{"formula": "BGaP2", "sg": "R3m", "case": "under biaxial strain of +2% in the (0001) plane", "xc": "GW (G₀W₀@PBE)", "calculated smallest direct gap [eV]": 1.729}
{"formula": "GeHf3O8", "sg": "P2/m", "case": "at p = 3 GPa", "xc": "DFT-HSE06", "calculated smallest direct gap [eV]": 4.177}
{"formula": "MoSSe3W", "case": "two-dimensional (2D) nanosheet", "xc": "RPBE+SOC", "remark": "doubtful: it includes the strain energy of another functional's geometry", "energy of formation [eV/atom]": -0.58}
{"formula": "Si8Ti3W", "sg": "Cm", "xc": "PET-OMat-S (machine-learned potential)", "lowest optical phonon at the zone centre (negative if imaginary) [cm⁻¹]": 89.20}
{"formula": "ordered Sn0.75Ge0.25O2", "sg": "Immm", "case": "under biaxial strain of +0.5% in the (100) plane", "xc": "DFT-PBEsol", "volume [Å³/atom]": 11.6}
{"formula": "CdO3Zn2", "sg": "Cm", "case": "[100] axis strained uniaxially by +3%", "xc": "revPBE", "calculated band gap [eV]": 0.28}
{"formula": "AlGeSm", "sg": "I41md", "xc": "SevenNet-l3i5 (machine-learned potential)", "volume [Å³/atom]": 21.9}
{"formula": "Br2GeI2Sn", "sg": "R3m", "case": "[1-100] axis strained uniaxially by +2.4%", "xc": "rev-vdW-DF2", "energy relative to the unstrained cell [meV/atom]": 1.592, "uniaxial stress, positive in tension [GPa]": 0.628}